{"compound": "La8RuRh2", "space_group": "C2/m", "method": "r²SCAN", "spectral position of the reflectivity minimum [nm]": 400, "R at the reflectance dip [%]": 47}